According to AM05, rhombohedral yttrium gallium oxide YGaO3 (space group No. 155) has a computed E_gap of 3.25 eV.
At the DFT (PBEsol) level, tetragonal titanium niobium nitride Ti4NbN5 (space group No. 139) (using the Hf4NbN5 cell parameters) shows an average nearest-neighbor distance of 2.197 angstrom and an average of the 6 shortest interatomic distances from the Ti site of 2.233 angstrom.
At the DFT (PBEsol) level, a sheet of Hf2ZrS2Se4 shows an ionisation energy of 5.65 eV.
According to PET-MAD-S 1.6 (machine-learned potential), PtPdSi (space group F-43m) (-3% uniaxial strain along [001]) has a strain energy of 7.847 meV per atom and a uniaxial stress (+ tensile, − compressive) of -6.089 GPa.